Crystal; Symmetry; Method; Conduction-band density of states effective mass [m0]; Lightest principal electron mass [m0]; Electron effective mass in the heaviest direction [m0]; Energy separation to the next conduction band at the CBM [eV]; DOS effective mass m_d* for holes [m0]; Hole effective mass in the lightest direction [m0]
chromic sulfide; R3̄c, No. 167; r2SCAN+rVV10; 4.59; 1.04; 2.88; 0.27; 0.52; 0.67